{"compound": "CaAuSb", "space_group": "P63mc", "method": "r2SCAN+rVV10", "bulk modulus [GPa]": 54}
{"compound": "Mg5O4Te", "space_group": "P4/nmm, No. 129", "method": "r2SCAN+rVV10", "bulk modulus [GPa]": 53}
{"compound": "Re2Be3Si", "space_group": "P63/mmc, No. 194", "method": "DFT (r2SCAN)", "bulk modulus [GPa]": 259}
{"compound": "Re4CoOs2Ir", "space_group": "Amm2, No. 38", "method": "DFT (r2SCAN)", "bulk modulus [GPa]": 390}
{"compound": "Tl2Hg3Ge2Te8", "space_group": "C2, No. 5", "method": "r2SCAN+rVV10", "bulk modulus [GPa]": 18}
{"compound": "HfBe5", "space_group": "P6/mmm, No. 191", "method": "DFT (PBE)", "bulk modulus [GPa]": 131}
{"compound": "Cr2Mn2Ge2C", "space_group": "I4/mmm, No. 139", "method": "r2SCAN+rVV10", "bulk modulus [GPa]": 101}
{"compound": "ZrPd2", "space_group": "I4/mmm, No. 139", "method": "DFT (r2SCAN)", "bulk modulus [GPa]": 161}
{"compound": "Gd2ReO5", "space_group": "I4/m, No. 87", "method": "DFT (r2SCAN)", "bulk modulus [GPa]": 161}
{"compound": "CsBaBi", "space_group": "Pnma", "method": "r2SCAN+rVV10", "bulk modulus [GPa]": 17}
{"compound": "YGa2", "space_group": "I41/amd", "method": "DFT (r2SCAN)", "bulk modulus [GPa]": 84}
{"compound": "MoSiAs", "space_group": "P4/nmm, No. 129", "method": "DFT (r2SCAN)", "bulk modulus [GPa]": 168}
{"compound": "Lu2CuPS2", "space_group": "C2/m", "method": "DFT (r2SCAN)", "bulk modulus [GPa]": 78}
{"compound": "BaHfSe3", "space_group": "Pnma, No. 62", "method": "DFT (r2SCAN)", "bulk modulus [GPa]": 66}
{"compound": "HoPt2Ge2", "space_group": "P4/nmm", "method": "DFT (PBE)", "bulk modulus [GPa]": 120}
{"compound": "ScCo2C2", "space_group": "P-3m1", "method": "DFT (r2SCAN)", "bulk modulus [GPa]": 236}
{"compound": "Li2FeGaO4", "space_group": "P2/m, No. 10", "method": "r2SCAN+U", "bulk modulus [GPa]": 136}
{"compound": "MgCrN2", "space_group": "P63/mmc, No. 194", "method": "DFT (r2SCAN)", "bulk modulus [GPa]": 212}
{"compound": "BiSbAs2", "space_group": "R3m", "method": "DFT (r2SCAN)", "bulk modulus [GPa]": 38}
{"compound": "Ta3V2B2", "space_group": "Cmmm, No. 65", "method": "DFT (r2SCAN)", "bulk modulus [GPa]": 239}
{"compound": "Li2VIO7", "space_group": "P-1, No. 2", "method": "r2SCAN+U", "bulk modulus [GPa]": 46}
{"compound": "Fr2HgGeTe4", "space_group": "I-42m, No. 121", "method": "r2SCAN+rVV10", "bulk modulus [GPa]": 19}
{"compound": "Dy2GeI2", "space_group": "P-3m1", "method": "r2SCAN+rVV10", "bulk modulus [GPa]": 29}
{"compound": "ThScSb", "space_group": "I4/mmm, No. 139", "method": "DFT (r2SCAN)", "bulk modulus [GPa]": 84}